Simulation summary

Crystal; Symmetry; Case; Theory; Remark; Result
Gd3Pt4Al2Ge2; No. 63; -; PBE+U; -; ΔHf -0.88 eV/atom
CrFeBr6; -; freestanding sheet, +1.6% in-plane biaxial strain; rSCAN; not the ground state; ionisation energy 7.11 eV
Au3Ag3Sn2; No. 25; +1.6% strain along [010], no Poisson relaxation; DFT-PBEsol; doubtful; electronic DOS in a window of about ±0.2 eV centered on the Fermi energy 0.306 states/eV per atom
GaYN2; No. 156; -; DFT (LDA); -; conduction-band effective mass 0.13 m₀
Fe2CoPtNi4; Pmm2; -; DFT-PBEsol; -; "cell parameter a 3.562 Å; unit-cell parameter b 3.606 Å; c-axis lattice parameter 7.020 Å; density 11.06 g/cm3; nearest-neighbor distance averaged over all atoms 2.468 Å; shortest Pt–neighbor distance in the first coordination shell 2.535 Å"
AlIn3N2As2; No. 6; -2.25% strain along [100], no Poisson relaxation; PBE+D3(BJ); -; "electronic DOS in a window of about ±0.2 eV centered on the Fermi energy 0.127 states/eV per atom; E_strained − E_unstrained 2.772 meV per atom; uniaxial stress (+ tensile, − compressive) -2.128 GPa"
CSi5N8; F-43m; -; GFN1-xTB (tight binding); -; incompressibility 276 GPa
La2YScO6; No. 156; -; DFT-PBE; -; "softest optical mode frequency at q = 0 (negative if unstable) 59.77 1/cm; mean electronic dielectric constant ε∞ 4.788; directionally averaged long-wavelength refractive index 2.188; birefringence Δn (ne − no) -0.056"
iridium oxide (IrO2); No. 136; -3% strain along [110], no Poisson relaxation; DFT-PBEsol; -; "electronic DOS in a window of about ±0.2 eV centered on the Fermi energy 0.451 states/eV per atom; E_strained − E_unstrained 17.49 meV per atom; uniaxial stress (+ tensile, − compressive) -18.45 GPa"
niobium phosphide (NbP); No. 225; -; DFT-PBE; doubtful: it includes the strain energy of another functional's geometry; total energy with respect to the Pnma structure 257.1 meV per atom
SnSiGe2; No. 115; +2.4% [001] uniaxial strain; WC; -; "E_strained − E_unstrained 3.057 meV per atom; uniaxial stress (+ tensile, − compressive) 1.668 GPa"
InAlPSb; No. 25; -3% [001] uniaxial strain; DFT (LDA); -; softest optical mode frequency at q = 0 (negative if unstable) 63.88 1/cm